Simulation summary

PET-MAD, on structures that it relaxed and DFT didn't gives the (110) surface of Mn2FeSi in F-43m (remark: on (110), next to Fe and Mn) a N2 dissociation barrier from the adsorbed state, with energies and relaxed structures from a machine-learned interatomic potential of 0.69 eV and a MLIP transition-state energy for N2 dissociation on MLIP-relaxed structures of -0.76 eV.
PET-MAD, on structures that it relaxed and DFT didn't gives a (0001)-oriented PuNi2Ga surface in P63/mmc (remark: on the Pu side of (0001), next to Ni and Pu) a N2 dissociation barrier from the adsorbed state, with energies and relaxed structures from a machine-learned interatomic potential of 0.52 eV, a MLIP transition-state energy for N2 dissociation on MLIP-relaxed structures of -1.443 eV and a co-adsorption energy of neighbouring N2 fragments from a machine-learning interatomic potential at its own optimised geometries of -3.70 eV.